Relaxed structures from a DFT study of an O vacancy near the interface of Al2O3 on In-terminated InP(001)

They can include metastable forms and reference structures, such as a clean host or a free molecule. Learned potentials proposed many of the starting structures, and made any amorphous part.

A periodic cell (Al116H4In112O195P96), relaxed in HSE06:
523
Lattice="11.8136 11.8136 0 -11.8136 11.8136 0 0.3338 0.4991 31.6408" pbc="T T T"
In -5.449 5.62 0.021
O 7.544 10.64 0.035
In -11.415 11.945 0.027
In -0.237 6.356 0.147
O -3.911 10.797 0.116
In 2.701 14.992 0.143
In -5.331 17.453 0.141
In -2.83 3.088 0.228
In 2.696 3.298 0.23
In -2.816 14.822 0.177
In -0.254 18.055 0.196
In 3.343 8.888 0.357
In -5.724 11.808 0.439
In 5.949 11.886 0.429
In 0.422 11.653 0.465
In 8.824 9.175 0.698
In -2.966 9.117 0.871
In -8.946 9.117 0.951
P 4.502 4.679 1.573
P 4.456 16.485 1.56
P -1.491 4.699 1.682
P 1.541 7.522 1.652
P -4.398 13.551 1.724
P 7.395 13.566 1.693
P -1.534 16.431 1.724
P 1.484 1.684 1.793
P -4.555 7.411 1.774
P 7.327 7.453 1.806
P 10.522 10.728 1.764
P 1.527 13.471 1.842
P 4.443 10.564 1.943
P 1.358 19.238 1.864
P -7.293 10.62 2.015
P -1.291 10.594 2.003
In 3.035 6.105 3.146
In 5.88 15.049 3.145
In -0.003 3.201 3.177
In 8.931 12.085 3.182
In -5.927 15.047 3.168
In -0.004 14.984 3.194
In 3.062 17.877 3.207
In -2.963 6.07 3.257
In -5.873 8.967 3.349
In 0.186 8.98 3.277
In 5.927 9.021 3.292
In -2.892 12.106 3.264
In -2.96 17.889 3.273
In -0.031 20.933 3.255
In -8.872 12.139 3.355
In 2.99 12.054 3.362
P -1.467 1.756 4.715
P -4.444 4.619 4.731
P 1.544 4.634 4.654
P -1.423 7.553 4.693
P 4.421 7.573 4.744
P -10.308 10.548 4.747
P -4.349 10.531 4.698
P 7.468 10.551 4.67
P -7.304 13.559 4.744
P 4.516 13.551 4.732
P -4.439 16.429 4.745
P 1.538 16.421 4.678
P -1.458 19.392 4.719
P -7.405 7.567 4.785
P 1.541 10.525 4.799
P -1.446 13.559 4.766
In 0.011 0.248 6.168
In -2.941 3.178 6.211
In 2.988 3.195 6.193
In -5.873 6.109 6.22
In 0.067 6.092 6.163
In 5.926 6.123 6.2
In -8.849 9.092 6.235
In -2.869 9.06 6.175
In 8.899 9.081 6.184
In -5.844 12.014 6.177
In 0.027 12.025 6.196
In 5.988 12.021 6.162
In -2.941 14.997 6.23
In 2.996 14.978 6.197
In 0.068 17.927 6.153
In 3.012 9.065 6.253
P 1.512 1.703 7.661
P -1.43 4.649 7.668
P 4.46 4.651 7.69
P -4.38 7.611 7.663
P 1.507 7.582 7.688
P 7.416 7.611 7.667
P -1.439 10.547 7.682
P -7.336 10.563 7.677
P 4.502 10.568 7.681
P 10.373 10.564 7.662
P -4.395 13.49 7.695
P 1.518 13.503 7.675
P 7.424 13.497 7.693
P -1.425 16.476 7.666
P 4.459 16.455 7.693
P 1.501 19.407 7.687
In 0.039 3.171 9.146
In -2.896 6.139 9.135
In -5.861 9.08 9.145
In 0.036 9.07 9.149
In -8.825 12.045 9.139
In 3.003 12.033 9.145
In -5.871 14.99 9.149
In 0.041 14.987 9.141
In -2.902 17.96 9.13
In 0.022 20.9 9.139
In 2.992 6.122 9.158
In 5.955 9.083 9.158
In -2.907 12.021 9.161
In 8.912 12.028 9.156
In 5.949 14.986 9.153
In 2.993 17.94 9.151
P -4.376 4.667 10.617
P 1.498 4.668 10.633
P -1.428 7.596 10.645
P 4.485 7.585 10.633
P -4.388 10.548 10.639
P 1.502 10.565 10.622
P 7.435 10.552 10.639
P -7.354 13.523 10.627
P -1.423 13.504 10.633
P 4.467 13.52 10.632
P 10.392 13.503 10.639
P -4.379 16.484 10.611
P 1.498 16.486 10.628
P -1.433 19.419 10.638
P 4.487 19.4 10.629
P 1.494 22.385 10.617
In 2.961 20.872 12.043
In 2.978 3.196 12.082
In 0.043 6.131 12.142
In 5.981 6.134 12.125
In -2.915 9.063 12.106
In 2.965 9.053 12.052
In 8.9 9.067 12.109
In 0.039 12.029 12.134
In 11.851 12.03 12.142
In -5.846 12.067 12.084
In 5.978 12.065 12.089
In -2.891 15.018 12.072
In 2.98 15.011 12.076
In 8.927 15.016 12.081
In 5.983 17.949 12.123
In 0.037 17.951 12.132
P -7.364 10.54 13.467
P 4.46 10.535 13.469
P 1.495 1.765 13.586
P -1.421 4.636 13.624
P 4.476 4.643 13.573
P -4.33 7.576 13.639
P 1.514 7.63 13.619
P 7.482 7.577 13.637
P -1.471 10.543 13.602
P 10.339 10.544 13.61
P -4.367 13.572 13.55
P 1.496 13.577 13.578
P 7.456 13.566 13.56
P -1.429 16.457 13.614
P 4.478 16.458 13.567
P 1.507 19.45 13.611
In -8.792 12.048 14.912
In 3.029 12.05 14.902
In 3.002 6.109 15.036
In -5.841 9.165 14.952
In 5.977 9.16 14.961
In -2.916 12.095 15.039
In 2.996 17.926 15.02
In -0.046 9.034 15.101
In 8.905 12.095 15.059
In -5.876 14.983 15.059
In 0.019 15.005 15.141
In 5.94 14.984 15.052
In -0.049 20.85 15.106
In 0.022 3.185 15.159
In -2.86 6.071 15.158
In -2.872 17.882 15.157
P 4.597 7.582 16.444
P 1.404 10.74 16.376
P 4.641 13.278 16.441
P 4.586 19.398 16.427
P 1.392 22.558 16.385
P -4.555 10.77 16.454
P 7.27 10.755 16.471
P -7.181 13.281 16.45
P 1.562 4.687 16.586
P -1.431 13.467 16.619
P 10.396 13.457 16.644
P -4.402 16.392 16.634
P 7.42 16.388 16.624
P 1.556 16.505 16.567
P -1.321 7.452 16.726
P -1.335 19.264 16.723
In 2.94 20.918 17.447
In -3.017 9.113 17.511
In 2.95 9.109 17.452
In 8.799 9.107 17.557
In 3.037 14.744 17.633
In -8.776 14.739 17.663
In -5.51 6.434 17.939
In 6.305 6.433 17.973
In 0.297 12.273 18.143
In -3.002 14.783 18.141
In 8.819 14.787 18.145
In 0.302 0.446 18.192
In 0.476 6.157 18.443
O 1.496 7.936 18.395
In 0.447 17.973 18.416
O 1.459 19.758 18.368
In -5.795 12.158 18.457
In 6.042 12.15 18.451
O -4.544 8.112 18.57
O 7.282 8.099 18.625
O 1.496 2.028 18.794
O 1.488 13.853 18.762
O -4.073 13.209 19.141
O 7.764 13.201 19.145
O 4.413 15.13 19.139
O -7.418 15.121 19.182
H -2.231 4.03 19.28
O -9.152 10.123 19.308
O 2.689 10.119 19.324
O -3.195 10.209 19.344
H -2.229 15.838 19.27
O 8.614 10.213 19.381
O 3.352 5.985 19.7
O 3.356 17.806 19.659
Al 1.319 8.985 19.778
O 5.627 10.242 19.84
O -6.199 10.253 19.799
O -7.521 12.486 19.77
O 4.315 12.482 19.751
Al 1.277 20.801 19.754
O 0.684 4.594 19.909
Al -4.698 9.29 19.892
Al 7.124 9.284 19.944
O 0.66 16.422 19.885
O 6.044 17.634 19.944
Al 4.56 4.808 20.025
O -0.381 9.349 20.029
Al 4.569 16.634 19.984
O -5.778 17.626 19.978
O -0.422 21.164 20.029
O -0.325 11.796 20.053
O 11.505 11.791 20.112
Al 1.089 14.743 20.217
Al 1.1 2.914 20.252
Al -1.732 10.641 20.313
Al -7.867 10.836 20.323
Al 3.97 10.836 20.333
Al 10.075 10.656 20.356
O -0.097 6.946 20.644
O -0.132 18.773 20.638
Al 4.363 14.051 20.718
Al -7.471 14.029 20.766
O -0.422 2.459 21.019
Al -3.891 13.226 20.951
Al 7.94 13.224 20.958
O -0.433 14.28 20.989
O 2.258 8.329 21.146
O -5.603 13.983 21.128
O 6.234 13.992 21.113
Al 3.05 18.62 21.13
O 2.228 20.136 21.102
Al 3.054 6.799 21.168
O 2.562 14.749 21.21
O 2.561 2.925 21.261
O -2.322 12.256 21.323
Al 0.421 5.489 21.392
O -4.684 8.227 21.357
O 7.123 8.22 21.415
O 9.497 12.261 21.358
Al 0.404 17.319 21.373
Al -5.645 6.709 21.513
Al 6.169 6.697 21.547
Al -0.864 8.338 21.51
Al -0.889 20.154 21.526
O -2.268 9.541 21.607
O -7.094 15.822 21.615
O 4.724 15.822 21.566
O -3.318 14.868 21.679
O 8.508 14.868 21.694
O -2.289 21.37 21.654
Al -0.48 12.601 21.757
Al 11.341 12.609 21.826
O -8.671 10.652 21.986
O 3.144 10.66 22.014
Al -1.584 3.235 22.136
O -4.541 11.958 22.141
O 7.27 11.954 22.149
Al -1.593 15.072 22.108
Al -5.156 15.47 22.123
Al 6.673 15.483 22.111
O 2.07 17.461 22.11
O 4.509 18.727 22.118
O 2.076 5.642 22.16
O 4.51 6.896 22.166
O 4.256 13.005 22.31
O -0.919 4.868 22.387
O -7.57 12.97 22.37
O -0.929 16.702 22.375
O 1.195 12.72 22.518
O 6.89 17.249 22.53
Al 3.025 4.061 22.626
O -1.991 7.382 22.63
O -10.61 12.711 22.587
Al 3.028 15.896 22.568
O -4.911 17.237 22.553
Al 2.121 21.076 22.617
Al -3.384 8.57 22.66
Al 8.42 8.567 22.722
O 0.315 9.042 22.705
Al 2.132 9.261 22.672
O -2.006 19.197 22.658
O 0.305 20.867 22.702
Al -5.892 12.874 22.826
Al 5.923 12.896 22.795
Al 2.828 12.191 22.94
Al -2.893 11.512 22.997
Al 8.908 11.505 23.032
Al -8.996 12.126 23.033
O -0.991 11.455 23.184
O 10.8 11.459 23.237
O -0.891 14.143 23.44
O -0.891 2.278 23.459
Al -1.621 5.99 23.602
O -5.334 14.477 23.571
O 6.468 14.488 23.561
Al -1.583 17.821 23.639
O 1.572 15.545 23.745
O 1.549 3.727 23.796
O 2.873 8.093 23.824
O -3.332 9.979 23.844
O 4.111 16.58 23.837
O 2.864 19.932 23.771
O 4.092 4.747 23.906
O 8.469 9.974 23.905
Al 0.967 13.866 23.916
Al 3.791 18.393 23.942
Al 0.984 2.032 23.991
Al 3.775 6.542 23.956
O -4.268 7.71 23.992
Al -0.084 10.217 23.986
Al -0.078 22.036 23.999
O 7.543 7.691 24.076
Al -4.606 6.014 24.225
O -3.015 12.911 24.153
O 8.756 12.914 24.185
Al -4.537 17.783 24.232
O 1.758 22.163 24.227
O 1.731 10.252 24.321
O -2.923 5.187 24.434
O 2.738 13.057 24.494
O -2.885 16.977 24.452
O -0.177 6.371 24.591
O -5.684 12.244 24.599
O 6.06 12.26 24.581
O -9.063 13.069 24.572
O -0.126 18.178 24.583
Al -4.511 13.546 24.792
Al 7.251 13.553 24.811
Al 1.111 5.105 24.888
O 5.229 6.782 24.927
Al 1.15 16.923 24.852
O 5.268 18.654 24.867
Al 10.219 13.442 25.131
Al -1.579 13.49 25.098
Al 2.374 20.798 25.233
Al 2.366 8.88 25.307
Al -3.752 8.966 25.272
O 2.535 5.981 25.401
Al 8.134 8.948 25.35
O -0.934 9.56 25.39
O 0.195 13.245 25.372
Al 5.001 16.43 25.354
Al -6.813 16.525 25.444
O -5.051 16.608 25.445
O 6.749 16.583 25.397
O 2.589 17.778 25.355
O -0.871 21.379 25.426
O 0.193 1.452 25.456
O -5.532 9.583 25.592
O 6.267 9.568 25.647
O -2.504 7.577 25.786
Al -0.661 7.738 25.809
O -2.407 19.39 25.788
Al -3.363 4.122 25.905
Al -3.331 15.942 25.94
Al -0.476 19.588 25.879
O -1.679 3.322 25.969
Al 5.964 11.264 26.045
Al 3.638 13.269 26.008
O -1.629 15.143 26.018
Al 5.396 8.11 26.086
Al -6.452 8.16 26.079
Al -5.759 11.273 26.089
Al -8.163 13.297 26.098
O 4.583 14.82 26.076
O -4.005 14.31 26.229
O -7.283 14.909 26.169
O 7.734 14.302 26.276
O 1.072 8.435 26.443
O 1.02 16.131 26.44
O 1.218 20.145 26.354
O 3.696 20.602 26.351
O 0.963 4.333 26.488
O 3.674 8.601 26.471
O -2.119 12.312 26.506
O 9.651 12.259 26.524
O 4.436 11.823 26.718
O -7.241 11.92 26.769
O -3.32 9.761 26.861
Al 10.234 10.505 26.923
Al -1.695 10.573 26.859
Al 0.729 12.795 26.941
O 8.549 9.687 26.969
O 4.513 17.187 26.98
Al 0.693 1.016 27.056
Al 2.59 5.112 27.146
O 4.466 5.452 27.105
O 0.273 11.165 27.119
Al 2.617 16.969 27.094
O -0.779 6.559 27.189
O -5.247 7.463 27.242
O 2.327 13.382 27.213
O -0.705 18.341 27.187
O 0.202 23.019 27.247
Al -0.489 3.606 27.259
Al -2.561 6.642 27.281
O -9.468 13.295 27.341
Al -0.383 15.408 27.255
Al -2.457 18.426 27.26
O 6.525 7.534 27.362
O -4.865 12.097 27.445
O 6.782 12.067 27.419
O -3.186 5.025 27.459
O -3.193 16.859 27.475
Al 8.312 13.031 27.609
Al -3.388 13.147 27.63
Al 0.59 9.603 27.715
Al 2.578 19.953 27.739
Al 4.801 15.501 27.829
Al -7.042 15.542 27.932
Al 2.829 8.043 27.998
O -0.248 13.796 28.032
O -0.373 2.021 28.073
O 1.947 6.489 28.108
O 1.935 18.286 28.078
O -1.035 9.363 28.199
Al -4.152 8.892 28.27
O 3.074 15.704 28.297
Al 5.562 18.144 28.262
O 3.027 3.848 28.386
Al 5.598 6.394 28.432
Al 7.753 8.767 28.382
O -0.962 21.201 28.4
Al 0.265 6.156 28.53
Al 5.17 12.236 28.539
Al 0.299 17.957 28.546
O 4.158 19.392 28.494
Al -6.41 12.265 28.561
O 4.78 13.941 28.574
O -6.951 13.963 28.638
O 6.173 16.418 28.599
O -2.989 7.495 28.701
O -5.699 9.661 28.697
O 8.668 14.452 28.744
O -5.687 16.495 28.703
O -2.897 19.223 28.709
O -0.196 4.474 28.823
O 1.997 9.499 28.752
O -3.411 14.492 28.78
O -0.145 16.264 28.822
O 1.99 21.41 28.816
Al 0.371 22.236 28.791
O 4.263 7.625 28.863
Al 2.967 13.896 28.853
Al 7.891 16.01 28.923
Al -8.772 13.785 28.971
Al -3.97 16.087 28.966
O 6.34 9.702 29.078
O 8.979 12.054 29.068
O -2.441 12.185 29.1
O 3.387 12.044 29.244
O -8.093 12 29.362
Al 10.4 13.093 29.4
Al -0.916 12.982 29.478
Al -6.661 8.54 29.587
Al -1.746 8.453 29.625
O -3.23 9.639 29.681
Al -1.69 20.165 29.709
O -0.241 7.222 29.755
Al 2.05 11.068 29.758
O -0.249 18.928 29.819
O 8.66 9.49 29.851
Al -8.791 10.549 29.938
Al 7.702 11.02 29.899
O -0.186 23.577 29.872
O -5.759 7.045 29.953
Al 5.298 8.584 29.97
Al -3.69 11.286 29.991
O 0.385 11.847 29.963
O -5.304 12.094 30.017
O 6.21 12.11 30.007
O 1.673 2.158 30.125
O 6.269 7.079 30.052
O 1.815 14.233 30.142
Al 0.491 3.484 30.167
Al 0.519 15.39 30.24
O -3.742 4.772 30.63
O -0.996 2.509 30.731
O -7.687 9.382 30.693
O -0.902 14.326 30.722
O -3.699 16.608 30.68
H -7.632 14.838 30.814
H 4.411 14.809 30.945
O 1.232 4.733 31.176
O 1.243 16.628 31.264
O -1.443 8.438 31.385
O -9.76 10.868 31.362
O 2.159 10.737 31.454
O -1.372 20.169 31.478
